| formula | symmetry | case | functional | remark | initial-state shift in La 3d core-electron binding energy (ΔCEBE) from its perfect-crystal value, for a single atom 4.3 Å from the defect center [eV] | initial-state shift in La 3d core-electron binding energy (ΔCEBE) from its perfect-crystal value, for a single atom 5.5 Å from the defect center [eV] | initial-state shift in La 3d core-electron binding energy (ΔCEBE) from its perfect-crystal value, for a single atom 5.6 Å from the defect center [eV] | initial-state shift in La 3d core-electron binding energy (ΔCEBE) from its perfect-crystal value, for a single atom 6.1 Å from the defect center [eV] |
|---|---|---|---|---|---|---|---|---|
| hexagonal La2O3 | P-3m1, trigonal | (O_i + Y_La) complex, q = -2, 4-fold coordinated O site, host O–La bond lengths 2.37–2.45 Å | r²SCAN | such values missed their lab check, which had only other elements | -0.43 | -0.46 | -0.28 | -0.39 |